DFT results

At the DFT-PBEsol level, the band of the O-H stretch of weakly hydrogen-bonded OH bonded to Si (one mode per cell) at the reacting site before the step O-Ru(C5H5)* + H2O + H2O → O-Ru(OH)* + CpH + H2O (earlier: RuCp2 binds at O-H and loses Cp as CpH) on α-cristobalite SiO2(101) with 4.9 single silanols per nm² (1.6 nm² cell) (remark: not checked against measurements) shows an I<sub>IR</sub> per cell (E ⊥ surface) of 8.2 km/mol.

At the harmonic transition-state theory on r2SCAN+rVV10//rev-vdW-DF2 level, HCHO* → CH<sub>2</sub>* + O* on Mo(110) precovered with 10.7 O/nm² (lateral cell area: 1.12 nm²) (remark: the same calculation in rev-vdW-DF2 missed its lab check on clean surfaces' barriers; the layer has a lower arrangement that the search missed; any barrier to entering the layer is left out) shows a log10(reaction probability per collision from the gas) at 300 °C, site blocking by the layer ignored of 0.0.

At the r2SCAN on HSE06 geometries level, a Mn atom occupying an Al lattice site in wurtzite aluminium nitride (charge +2, spin 1, about C3v symmetry, nucleus: Al with 4 N at 1.89 Å, 5.02 Å from the atom with the most spin) (remark: the isotropic part lacks core polarization) shows a ²⁷Al Fermi contact coupling A<sub>iso</sub> of -0.47 MHz and an axial part b of the aluminum-27 hyperfine interaction (A∥ = A<sub>iso</sub> + 2b) of 0.15 MHz.

According to DFT-r2SCAN, the recoil ejection of Si from the surface of NH<sub>2</sub>/NH-terminated a-Si<sub>3</sub>N<sub>4</sub>, reconstructed, then dosed with HF at 3.4 nm⁻² (kick along the outward normal to the Si atom and not to its ligands, which has 3 Si-N and 1 Si-F bonds to the surface or its ligands and lies 2.02 Å below the highest atom, 1.16 nm² cell at 0 K) (remark: a learned potential made the glass) has a mean length of its Si-N bonds to the surface or its ligands (before the kick) of 1.7 Å, a length of its Si-F bond to the surface or its ligands (before the kick) of 1.60 Å, a Bader partial charge on the recoil silicon atom before it is kicked of 3.14 e, an average Bader charge on the bonded F neighbours prior to recoil of -0.86 e and an average Bader charge on the bonded N neighbours prior to recoil of -2.00 e.

At the r2SCAN ΔSCF on r2SCAN+rVV10 geometries level, an F atom (bonded to Xe; accepting an H bond from O) of intact adsorbed XeF2 on hydroxylated (001) surface of anatase TiO<sub>2</sub> with 4.7 terminal OH groups per nm² (coverage 0.78 × 10¹⁴ cm⁻²) (remark: not checked against measurements; the real surface's full reconstruction is left out; at best metastable, as a reacted form is lower; less sure, as electrons probably drifted into a level that the hole pulls down) shows a chemical shift ΔE<sub>b</sub> of the fluorine 1s binding energy relative to fluorine bonded to xenon in XeF<sub>2</sub> vapour of -0.73 eV and a final-state contribution to the F 1s core-level shift relative to F bonded to Xe in gas-phase XeF<sub>2</sub> of -1.69 eV.

At the HSE06 ΔSCF on r2SCAN geometries level, a substitutional N dopant complexed with a substitutional Sn dopant in cubic carbon (C) (space group No. 227) (charge -1, atom: Sn with 1 N at 1.84 Å and 8 C at 1.90 to 2.55 Å, part of the defect) (remark: such values missed their lab check, which had only other elements; one k-point can split like atoms by about 0.3 eV) shows a Sn 3d core-level shift with respect to Sn_C in the 0 charge state of -1.12 eV.

According to r2SCAN+rVV10, rhenium cluster containing 3 atoms, supported on copper(100) (non-reacted adsorption configuration) (remark: this method missed its lab check) has an energy of the heaped or upright form relative to the flat-lying form of 1.12 eV.

According to PBEsol on HSE06 geometries, a Pd atom occupying an Al lattice site in sapphire (aluminium oxide) (q = 0, S = 1/2, approximately C1 symmetry) has a spin population summed over all Al atoms of 0.01 electrons, a spin population summed over all O atoms of 0.43 electrons and a spin population summed over all Pd atoms of 0.56 electrons.

At the LAK on r2SCAN geometries level, an O atom (bonded to 1 In and 2 Ga at 1.90 to 2.26 Å) in amorphous oxide of In and Ga in the atomic ratio 1:5 (pristine, quenched model 4) (remark: such values missed their lab check; a learned potential made the glass) shows a ¹⁷O NMR quadrupolar coupling parameter C_Q of 1.64 MHz.

At the DFT-r2SCAN level, Al migration by the interstitial mechanism in BN (space group F-43m) (path: the lowest for long-range travel, charge +3) (remark: not checked against measurements) shows a diffusion barrier at -1.5% volume change under isotropic (hydrostatic) strain of 2.685 eV, a diffusion barrier at +1.5% volume change under isotropic (hydrostatic) strain of 2.579 eV, a migration energy at -2% biaxial strain in the (001) plane for the most favorable orientation of 2.727 eV, a migration energy at +2% biaxial strain in the (001) plane for the most favorable orientation of 2.508 eV, an activation energy for migration in the most favorable orientation, uniaxially stressed along [110] to -1% strain of 2.554 eV and an activation energy for migration in the most favorable orientation, uniaxially stressed along [110] to +1% strain of 2.497 eV.

At the DFT-HSE06 level, a C atom occupying an O lattice site complexed with a Sc atom occupying a Hf lattice site in baddeleyite-type hafnium dioxide (charge 0, spin 1/2, on the O site with 3 Hf at a mean 2.08 Å, about C1 symmetry, nucleus: Sc with 6 O at 2.11 to 2.22 Å and 1 C at 2.29 Å, part of the defect, 2.29 Å from the atom with the most spin) (remark: not checked against measurements) shows a ⁴⁵Sc quadrupolar coupling constant C<sub>Q</sub> of -8.87 MHz and an EFG asymmetry parameter η of 0.47.

At the r2SCAN+rVV10 level, the 8-formula-unit SrTiO<sub>3</sub> perovskite supercell with 6 Ca substituted for Sr and 6 Zr for Ti (space group P1, single quasi-random configuration, relaxed stress-free cell) (remark: not checked against measurements) shows a mean titanium–ligand distance of 1.952 Å, a smallest nearest-neighbor distance around Ti of 1.828 Å, a Ti-site ECoN of 5.3, a maximum displacement of titanium atoms from their ideal sites of 0.16 Å and a maximum displacement of oxygen atoms from their ideal sites of 0.71 Å.

According to DFT-HSE06, a N atom occupying an O lattice site complexed with a Zn atom occupying an In lattice site in bixbyite indium sesquioxide (charge +2, spin 1, on the In site with 6 O at a mean 2.19 Å, about C1 symmetry, nucleus: O with 4 In at 2.15 to 2.24 Å, 2.98 Å from the atom with the most spin) has a ¹⁷O A<sub>iso</sub> of -3.75 MHz, an anisotropic part b of the ¹⁷O hyperfine interaction (A∥ = a<sub>iso</sub> + 2b) of -1.73 MHz, a C<sub>Q</sub>(¹⁷O) of -1.22 MHz, an EFG asymmetry parameter η of 0.15, a ∫(ρ↑ − ρ↓) dV over the atom's Voronoi cell of 0.024 electrons and a s-orbital spin population in the atom's PAW sphere of 0.001 electrons.

According to r2SCAN+rVV10, the reaction Al-N + NH3 → Al-NH2 + H-N of one molecule with one Al-N bond in Al<sub>3</sub>O<sub>3</sub>N in non-crystalline form (at one 2.04 Å bond picked for a low transition state, with the attacked Al bonded to 1 O and 3 N, and the leaving N to 4 Al at angles of 107°, 110° and 112° to the bond, with the molecule beside it, before it reacts) (remark: a learned potential made the glass; other bonds change too) has a net atomic charge on the attacked Al (Bader) of 2.42 e, a Bader effective charge of the departing N atom of -2.35 e, an AIM charge on the nitrogen atom from the reactant molecule of -1.41 e and a Bader charge on the transferred H atom of 0.46 e.

At the DFT-HSE06 level, a Be atom occupying an Al lattice site complexed with an O atom occupying an As lattice site in zinc-blende aluminium arsenide (space group No. 216) (lowest-energy configuration for each charge state) (remark: not checked against measurements) shows a lowest eigenvalue of the elastic dipole tensor in charge state 0 (positive for lattice expansion) of -19.1 eV, a P<sub>2</sub> (q = 0), elastic dipole tensor eigenvalue with P<sub>1</sub> ≤ P<sub>2</sub> ≤ P<sub>3</sub> (positive for expansion) of -19.1 eV and a largest principal value of the elastic dipole tensor in charge state 0 (positive for lattice expansion) of -4.4 eV.

According to RPBE//rev-vdW-DF2, the reaction Si3H8* → SiH3SiH2* + SiH3* on Si-terminated C54-TiSi2(111) precovered with 15.4 F per nm² (1.36 nm² cell) (remark: the layer has a lower arrangement that the search missed; the surface itself rearranges; counts from the reactant's rearranged layer; the top may be too high, as its layer is in a higher form than the reactant's; may include a further rebuilding of the surface; only an estimate, as no saddle converged; it binds differently on the clean surface) has a transition-state destabilization relative to the clean surface, both energies referenced to the gas (positive = less stable) of 3.32 eV.

According to r2SCAN+rVV10, tetragonal (P42/nmc) ZrO2 with Mg on 6.25% of the cation sites and Mo on 6.25% of the cation sites (stress-free, one quasi-random Zr28Mg2Mo2O64 cell) has an effective coordination of Mg atoms of 5.4, a mean Mg bond length of 2.120 Å, an effective coordination of Zr atoms of 6.6, a mean Zr bond length of 2.147 Å, an effective coordination of Mo atoms of 4.1 and a mean Mo bond length of 1.812 Å.

According to r2SCAN+rVV10//rev-vdW-DF2, CH<sub>2</sub>CH<sub>2</sub>OH on the COD-covered Ru(0001) surface (1.3 COD nm⁻²) (1.59 nm² cell, cod: 1,5-cyclooctadiene) (remark: the same calculation in rev-vdW-DF2 missed its lab check on clean surfaces) has a formation energy relative to CH<sub>4</sub>(g), H<sub>2</sub>O(g) and H<sub>2</sub>(g) of 1.45 eV.

At the harmonic transition-state theory on r2SCAN+rVV10//rev-vdW-DF2 level, the reaction iPr-amd* → CH3CH(CH3)NCCH3* + CH3CH(CH3)N* on Ni/Si-terminated NiSi(010) (axes b < a < c) (iPr-amd: N,N'-diisopropylacetamidinate) (remark: the same calculation in rev-vdW-DF2 missed its lab check on barriers) shows a decadic logarithm of the forward rate coefficient in s⁻¹ at 200 °C of 4.6, a decadic logarithm of the forward rate coefficient in s⁻¹ at 300 °C of 6.0, a decadic logarithm of the forward rate coefficient in s⁻¹ at 400 °C of 7.0 and a log10 k<sub>b</sub> (s⁻¹ per site, unit coverages) at 300 °C of -3.4.

According to HSE06 on r2SCAN geometries, an O atom (bonded to 1 In and 2 Ga; 3.44 Å from the defect) at interstitial H (charge +1; as a hydroxyl; nearest metals In at 2.6 Å, In at 2.8 Å, In at 2.8 Å, Ga at 3.3 Å and In at 3.6 Å) in amorphous oxide of In and Ga in the atomic ratio 2:1 (remark: such values missed their lab check; a learned potential made the glass) has a ¹⁷O NMR quadrupolar coupling parameter C_Q of 5.87 MHz.

At the DFT-r2SCAN level, an O vacancy holding one H (charge 0; as H on metal; the missing O was bonded to 4 In; nearest metals In at 2.2 Å, In at 2.3 Å, In at 2.6 Å, In at 2.7 Å and Ga at 3.6 Å) in a-InGaZnO<sub>4</sub> (low density, 5.53 g/cc) (remark: not checked against measurements; a learned potential made the glass; this form is never the stable one in HSE06) shows an rms EPR linewidth ΔB<sub>rms</sub> (whole pattern, In, Ga and H hyperfine structure) of 655.3 mT, a second-moment width √M<sub>2</sub> of the full In, Ga and H ESR hyperfine envelope omitting the nucleus with the largest share of M<sub>2</sub> of 32.9 mT and an unpaired-spin participation ratio relative to the cell size (about 170 atoms) of 0.026.

At the RPBE//r2SCAN+rVV10 level, the reaction O-H* + O-Zr(C5H5)(NMe2)2* → (O)2Zr(C5H5)(NMe2)* + HNMe2 (later ligand exchange; following O-H* + ZrCp(NMe2)3 → O-Zr(C5H5)(NMe2)2* + HNMe2; the grafted Zr is bonded to one O and one OH of the surface) on hydroxylated hexagonal La2O3(0001), with 10.0 OH per nm² (1.20 nm² cell) (remark: not checked against measurements) shows an overall reaction energy to separated products, best site found of -1.07 eV.

At the transition-state theory on RPBE with r2SCAN+rVV10's prefactor level, an isolated Ti adatom on W(110) under 1.5% biaxial tensile strain (remark: not checked against measurements) shows a hopping rate per path in the easiest direction at 25 °C of 20000 s⁻¹, a hopping rate per path in the easiest direction at 100 °C of 870000 s⁻¹, a hopping rate per path in the easiest direction at 250 °C of 6.5e+07 s⁻¹ and a hopping rate per path in the easiest direction at 400 °C of 7.2e+08 s⁻¹.

At the r2SCAN on HSE06 geometries level, a Ca atom occupying a Zr lattice site complexed with the O vacancy in monoclinic zirconium oxide (space group No. 14) (q = +1, S = 1/2, 3-fold coordinated O site with a mean Zr–O distance of 2.09 Å, approximate C1 symmetry) (remark: this charge is never the stable one) shows a spin population summed over all Ca atoms of 0.00 electrons, a spin population summed over all O atoms of 1.04 electrons and a spin population summed over all Zr atoms of -0.04 electrons.